Task: estimate the rev-vdW-DF2 result for CH3NH2 adsorbed on Mo(321).
Answer: zero-point energy change on adsorption 0.07 eV, net Bader charge on the adsorbate 0.03 e, work function change on adsorption (one adsorbate per 1.11 nm²) -0.74 eV and highest harmonic wavenumber of the adsorbate 3380 cm-1